ordered CdSe₀.₅S₀.₂₅Te₀.₂₅ (space group Pmm2, orthorhombic) by DFT-r2SCAN (remark: doubtful) -> harmonic mean of the directional hole effective masses 0.257 mₑ
CdTlMg₂ (space group F4̄3m, cubic) by PET-MAD-S 1.6 (machine-learned potential) -> average volume per atom 23.5 Å³ per atom
ordered Mg₀.₃₇₅Cd₀.₁₂₅Zn₀.₅Se (space group Pm, monoclinic) by MACE-MPA-0 (machine-learned potential) -> average volume per atom 25.8 Å³ per atom
Zn₂Ge₂C₃ (space group R3m, rhombohedral) by SevenNet-l3i5 (machine-learned potential) -> average volume per atom 12.5 Å³ per atom
1T-stannic selenide, (0001) in-plane biaxial strain of +2% by PBE+D3(BJ) -> perpendicular strain ε⊥ along the (0001) normal -2.506 %
Al2InGaO6 (space group R3) by MACE-MPA-0+D3(BJ) (machine-learned potential) -> lowest q = 0 optical phonon frequency ν_opt (minus sign if imaginary) 162.9 cm-1
cubic perovskite lead hafnium oxide, starting symmetry: Pmmm by DFT-r2SCAN -> E_f -2.72 eV atom⁻¹
NbW2Ga6 (space group C222), on the lattice of NbW2Al6 by DFT-r2SCAN -> electronic density of states near the Fermi level (within about 0.2 eV) 0.622 states/eV per atom